Calculated properties

- SiO₂(101) (α-cristobalite, single SiOH: 4.9 nm⁻²), C atom (in C8H19MoN2S; bonded to 3 H and C; one of 6 alike) of the adsorbed product of the step O-Mo(NtBu)2(NMe2)* + H2S → O-Mo(NtBu)2(SH)* + HNMe2 (earlier: Mo(NtBu)2(NMe2)2 binds at O-H and loses NMe2 as HNMe2), surface coverage 0.61 nm⁻²: HSE06 ΔSCF on r2SCAN+rVV10 geometries (remark: not checked against measurements; the product may have lower forms) core-level C 1s binding-energy shift (relative to C bonded to 3 H and C in gaseous Mo(NtBu)2(NMe2)2) 0.16 eV